compound & symmetry & system & theory & remark & result \\
\hline
hexagonal V3S4 & P63/m, No. 176 & Ti(V) defect, 1 in every 12 substituted & DFT (r2SCAN) & - & unit-cell edge length a 9.130 Å; c-axis lattice parameter 3.258 Å; average nearest-neighbor distance at the 8-coordinate dopant site 2.558 Å; atomic volume change ΔΩ/Ω0 1.369 % \\
tetragonal PdCo2Sc3 & P4/mmm, No. 123 & - & DFT-PBEsol & - & theoretical bandgap 0.0 eV \\
monoclinic Zn7MgSSe7 & Cm, No. 8 & - & rMS-RPBEl & doubtful: it includes the strain energy of another functional's geometry & enthalpy of formation -0.7 eV per atom \\
rhombohedral As2SSe2 & R-3m, No. 166 & two-dimensional crystal, 1 monolayer & rev-vdW-DF2 & - & ionisation energy 5.6 eV \\
(101) tetragonal Sr2SbBr surface & I41/amd, No. 141 & film thickness 11.6 Å & r2SCAN+D4+SOC & - & theoretical Eg (direct) 1.521 eV \\
cubic PoSe3 & Im-3m, No. 229 & In(Po) defect, 1 in every 16 substituted & DFT (r2SCAN) & doubtful: the k-mesh, or the interpolation on it, may be too coarse & N(E) within ~0.4 eV of EF 0.438 states/eV per atom \\
Sc4As3Te & P63/mmc & Bi substituting for As (site 1 of 2), 16.7% Bi & DFT (LDA) & - & N(E) within ~0.4 eV of EF 0.390 states/eV per atom \\
(110) tetragonal MoHfSi4 surface & P4/mmm, No. 123 & film thickness 6.8 Å & DFT-PBEsol & - & surface energy σ 2.0 J/m² \\